Hf4CN2 (I-4m2), neutral Vac(Hf) (5-fold site), 35-atom simulation cell by DFT-r2SCAN -> mean outward shift of the defect site's first shell of neighbours 0.108 Å, largest shift of a host atom 0.151 Å
PdAu2 (I4/mmm), neutral Vac(Pd), 27-site supercell, μ_Au at the Au-rich limit by DFT-PBE -> formation energy 0.6 eV
CaHfNP(11-20) surface (R3m), slab thickness = 5.3 Å by DFT (LDA) -> electron affinity 2.8 eV
Zr2CAl MAX phase by PET-OMAD-S (machine-learned potential) -> formation energy -0.7 eV per atom
molybdenum monocarbide, (11-20)-cut slab, approximately 7 Å thick, with Si on the outermost C sites by DFT-PBEsol -> density of states within about 0.2 eV of the Fermi level 0.600 states/eV per atom
Co2NiSi6 (P-3m1), Al(Co), 25% Al substitution by WC -> density of states within about 0.4 eV of the Fermi level 0.247 states/eV per atom
In4GaP5(11-20) surface (R3m), slab thickness = 4.1 Å by DFT-PBE -> ionization energy 5.5 eV
CoCrS2Br2 (Pmm2) by DFT (LDA) (remark: doubtful) -> density of states within about 0.2 eV of the Fermi level 0.311 states/eV per atom, spin polarisation near the Fermi level 18.05 %